First-principles data

PBEsol run on Cu2SnSe2S [Cmc21] finished: incompressibility = 69 GPa
r2SCAN run on RbAg4Cd8 [I4/mmm] finished: incompressibility = 55 GPa
r2SCAN run on L12 HfAl3 [Pm-3m] finished: incompressibility = 114 GPa
r2SCAN+rVV10 run on ScNi [Pm-3m] finished: incompressibility = 120 GPa
r2SCAN run on YCr2Si2C [P4/mmm, tetragonal] finished: incompressibility = 154 GPa
r2SCAN run on Na2Au [I4/mcm] finished: incompressibility = 27 GPa
r2SCAN run on Cu3AlS4 [I-42m] finished: incompressibility = 89 GPa
r2SCAN run on Zr3GaC [Pm-3m, cubic] finished: incompressibility = 143 GPa
r2SCAN+U run on Ni7FeTa16O48 [C2/m, monoclinic] finished: incompressibility = 210 GPa
r2SCAN+rVV10 run on CaPd2P2 [I4/mmm, tetragonal] finished: incompressibility = 127 GPa
r2SCAN run on LuAlO3 perovskite finished: incompressibility = 221 GPa
r2SCAN run on LaNiBN [P4/nmm, tetragonal] finished: incompressibility = 158 GPa